| formula | space group | system | functional | remark | Voronoi spin population of the atom [electrons] |
|---|---|---|---|---|---|
| monoclinic HfO2 | P21/c | interstitial Ta, charge 0, spin 1/2, about C1 symmetry, nucleus: Hf with 7 O at 2.04 to 2.26 Å, 3.78 Å from the atom with the most spin | DD-PBE0 on HSE06 geometries | - | 0.004 |
| zinc-blende carborundum | - | H_i, 3C polytype, charge 0, spin 1/2, about Cs symmetry, nucleus: C with 4 Si at 1.88 to 1.89 Å, 3.56 Å from the atom with the most spin, mean of 3 alike | r²SCAN on HSE06 geometries | this charge is never the stable one; the cell is far too small for this state | 0.004 |
| diamond cubic Si | Fd-3m | interstitial Ta, charge 0, spin 1/2, about C3v symmetry, nucleus: Si with 4 Si at 2.34 to 2.35 Å, 4.53 Å from the atom with the most spin, mean of 3 alike | r²SCAN on HSE06 geometries | sensitive to the k-mesh | 0.006 |
| alpha-quartz silicon(IV) oxide | P3221 | Au_i, charge 0, spin 1/2, about C1 symmetry, nucleus: Si with 4 O at 1.62 to 1.71 Å and 1 Au at 2.42 Å, 2.42 Å from the atom with the most spin | DD-PBE0 on HSE06 geometries | this charge is never the stable one | 0.101 |